{"formula": "AgCu3I4", "sg": "Pmn2_1, orthorhombic", "xc": "DFT-r2SCAN", "magnetic moment [μB per atom]": 0.00}
{"formula": "LiAlSi2N4", "sg": "I-4, tetragonal", "xc": "DFT-r2SCAN", "shear modulus [GPa]": 134, "Young's modulus [GPa]": 329}
{"formula": "RbF", "sg": "P6_3/mmc, hexagonal", "xc": "DFT-r2SCAN", "formation energy [eV per atom]": -2.83, "lab value": "RbF (Fm-3m): formation enthalpy -557.7 kJ/mol, or -2.89 eV/atom (298 K)"}
{"formula": "CsNiV3O9", "sg": "P-6c2", "xc": "DFT-r2SCAN", "mean surface energy of the equilibrium shape [J/m²]": 0.42, "flatness of the equilibrium shape": 1.55, "elongation of the equilibrium shape": 1, "formation energy of a 5 nm particle [eV per atom]": -2.309}
{"formula": "KMo2O5", "sg": "C2/m, monoclinic", "xc": "DFT-r2SCAN", "volume [Å³ per atom]": 12.7}
{"formula": "ZrNiGe", "sg": "P-62m", "xc": "DFT-r2SCAN", "shear modulus [GPa]": 70, "Young's modulus [GPa]": 183}
{"formula": "CaMgAl2Si2N6", "sg": "P1, triclinic", "xc": "DFT-r2SCAN", "density [g/cm³]": 3.21, "energy above competing phases [meV/atom]": 21, "cohesive energy [eV/atom]": 5.56}
{"formula": "LiCuHgHfO4", "sg": "P2/c, monoclinic", "xc": "DFT-r2SCAN", "magnetic moment [μB per atom]": 0.00}
{"formula": "Zr2Ti19Al39", "sg": "Pmm2", "xc": "DFT-r2SCAN", "formation energy [eV per atom]": -0.47}
{"formula": "Sr3IrO6", "sg": "Ia-3, cubic", "xc": "r2SCAN+rVV10", "shear modulus [GPa]": 40, "Young's modulus [GPa]": 105}
{"formula": "ordered Ta0.5Nb0.5CuAl", "sg": "Amm2, orthorhombic", "case": "(110) facet", "xc": "DFT-r2SCAN", "surface energy [J/m²]": 2.28}
{"formula": "NaLi3Mg4Sb4O16", "sg": "C2", "xc": "DFT-r2SCAN", "volume [Å³ per atom]": 11.6}